Simulation summary

1. Cs2Pd3S4 in Fmmm: r²SCAN+rVV10 r.m.s. amplitude of vibration of sulfur parallel to the a axis at 298 K 0.122 angstrom, u_rms(S) along b at 298 K 0.114 angstrom, √⟨u_c²⟩ of S at 298 K 0.130 angstrom